Simulation summary

[DFT-PBEsol] U3Pd2PtIn3 (P-6): magnetization M = 0.8 μB per atom
[DFT-r2SCAN] RbCrSe2(11-20) surface (No. 164), 3.8 Å film: magnetization M = 0.8 μB per atom
[DFT-PBEsol] CrMn2Ni (No. 123) (remark: doubtful): magnetization M = 1.1 μB per atom
[DFT-r2SCAN] WMn2Ga (No. 123): magnetization M = 1.3 μB per atom
[DFT-PBEsol] Ti2Pt3Zn(100) surface (No. 12), 8.2 Å film: magnetization M = 0.1 μB per atom
[DFT-PBEsol] CrN(11-20) surface (No. 194), 6.6 Å film (remark: doubtful): magnetization M = 0.2 μB per atom
[DFT-r2SCAN] K2FeNiCl6 (No. 5): magnetization M = 0.6 μB per atom
[DFT-HSE06] Mn2Co3Al(100) surface (No. 65), 7.9 Å film: magnetization M = 2.0 μB per atom